Task: estimate the r²SCAN+D3(BJ)-ATM result for a neutral oxygen vacancy (V_O) in a sheet of MgTiO₃ (magnesium titanate) (30-atom cell, from the pure elements) (remark: doubtful: it includes the strain energy of another functional's geometry).
Answer: ΔEf 6.3 eV

Q: What does DFT (PBEsol) give for a neutral O interstitial in SiO2 (C2) (24-atom cell, O-rich)?
A: The ΔEf is 1.5 eV.

Task: estimate the PET-OMat-S (machine-learned potential) result for a neutral carbon vacancy (V_C) in Nb₃CN₂ (No. 155) (24-atom cell, from the pure elements).
Answer: ΔEf 2.0 eV

Q: What does r2SCAN meta-GGA give for a neutral oxygen vacancy (V_O) in ZnO (zinc oxide) (36-atom cell, Zn-rich)?
A: The ΔEf is 0.9 eV.

Q: What does DFT (PBEsol) give for neutral niobium on the tantalum site (Nb_Ta) in MgTaNbO₆ (No. 113) (36-atom cell, from the pure elements)?
A: The ΔEf is 0.6 eV.

Task: estimate the r2SCAN meta-GGA result for a neutral magnesium vacancy (V_Mg) in ordered Mg₀.₅Zn₀.₅O (No. 141) (32-atom cell, from the pure elements).
Answer: ΔEf 7.8 eV

Q: What does PET-OMat-S (machine-learned potential) give for neutral vanadium on the silicon site (next to 2 Nb, 5 Si and 3 V) in Nb₂VSi₆ (No. 21) (36-atom cell, from the pure elements)?
A: The ΔEf is 1.2 eV.

Task: estimate the DFT-LDA result for a neutral arsenic vacancy (V_As) (next to 6 Ag and 3 Na) in Na₃Sc₃Ag₆As₄P₂ (No. 150) (36-atom cell, from the pure elements) (remark: doubtful: it includes the strain energy of another functional's geometry).
Answer: ΔEf 1.6 eV

Q: What does PBE+D3(BJ) give for a neutral S vacancy (site 2 of 4) in WMoS4 (Pm) (36-atom cell, from the pure elements)?
A: The ΔEf is 3.3 eV.

Task: estimate the vdW-DF-C09 result for a neutral tantalum vacancy (V_Ta) (site 2 of 3) in TiTa₃Al₂C₂ (No. 156) (32-atom cell, from the pure elements) (remark: doubtful: it includes the strain energy of another functional's geometry).
Answer: ΔEf 4.0 eV

Q: What does DFT-LDA give for a neutral selenium vacancy (V_Se) in ordered Cd₀.₅Hg₀.₅Se₀.₅Te₀.₅ (No. 156) (36-atom cell, from the pure elements) (remark: doubtful: it includes the strain energy of another functional's geometry)?
A: The ΔEf is 3.1 eV.

Task: estimate the MACE-MPA-0 (machine-learned potential) result for neutral nitrogen at an interstitial site (Nᵢ) in TiTaAl₆ (No. 123) (32-atom cell, from the pure elements).
Answer: ΔEf -1.2 eV

Task: estimate the RPBE result for a neutral selenium vacancy (V_Se) in ordered ZnS₀.₅Se₀.₅ (No. 160) (28-atom cell, from the pure elements) (remark: doubtful: it includes the strain energy of another functional's geometry).
Answer: ΔEf 2.1 eV

Task: estimate the PBE+D3(BJ) result for a neutral S vacancy (site 3 of 3) in WMo3S3Se5 (P3m1) (36-atom cell, from the pure elements).
Answer: ΔEf 3.5 eV

Q: What does PET-OMat-S (machine-learned potential) give for a neutral aluminum vacancy (V_Al) in RuAl₂ (No. 70) (24-atom cell, Al-rich)?
A: The ΔEf is 2.2 eV.

Q: What does r2SCAN meta-GGA give for a neutral silicon vacancy (V_Si) (next to 6 Si, 4 Ti and 2 Zr) in ordered Zr₀.₂₅Ti₀.₇₅Si₂ (No. 38) (36-atom cell, from the pure elements)?
A: The ΔEf is 0.9 eV.

Q: What does MACE-MPA-0 (machine-learned potential) give for a neutral tantalum vacancy (V_Ta) in TaMoS₄ (No. 187) (under +1% of biaxial strain in the (0001) plane, 24-atom cell, from the pure elements) (remark: doubtful: it includes the strain energy of another functional's geometry)?
A: The ΔEf is 5.5 eV.

Task: estimate the DFT (PBEsol) result for a neutral Ta interstitial in TaNbC (P3m1) (27-atom cell, from the pure elements).
Answer: ΔEf 7.9 eV

Q: What does WC give for a neutral indium vacancy (V_In) in InN (indium nitride) (36-atom cell, N-rich) (remark: doubtful: it includes the strain energy of another functional's geometry)?
A: The ΔEf is 6.2 eV.

Q: What does MACE-MPA-0 (machine-learned potential) give for neutral selenium on the indium site (Se_In) in ordered AgIn₀.₅Ga₀.₅Se₂ (No. 5) (under +2.4% of biaxial strain in the (110) plane, 32-atom cell, from the pure elements)?
A: The ΔEf is 2.6 eV.

Task: estimate the DFT (PBE) result for neutral aluminum on the gallium site (Al_Ga) (site 2 of 5) in Ga₅AlPAs₅ (No. 6) (24-atom cell, from the pure elements).
Answer: ΔEf -0.3 eV

Task: estimate the PET-OMat-S (machine-learned potential) result for a neutral nitrogen vacancy (V_N) (site 2 of 8) in ordered Si₀.₅Ge₂.₅N₄ (No. 6) (28-atom cell, from the pure elements).
Answer: ΔEf 2.3 eV

Q: What does MACE-MPA-0 (machine-learned potential) give for a neutral Al-on-Cu antisite in Ti2CuAl (Pmmm) (32-atom cell, from the pure elements)?
A: The ΔEf is -0.8 eV.

Task: estimate the DFT-LDA result for a neutral antimony vacancy (V_Sb) in PbSbO₂Br (No. 107) (25-atom cell, from the pure elements) (remark: doubtful: it includes the strain energy of another functional's geometry).
Answer: ΔEf 4.8 eV